Simulation summary

- CsMgZn$_3$As$_3$ in Pmm2: PBEsol extinction coefficient at 193 nm 1.984
- MnCo$_2$Ge in Fm$\bar{3}$m, biaxially strained by +3% in the (001) plane: PBEsol net magnetic moment μ 1.3 μB per atom; vs experiment: unstrained MnCo2Ge (Fm-3m): saturation moment per atom 1.27 μB (low temperature compared to Tc, SQUID magnetometry)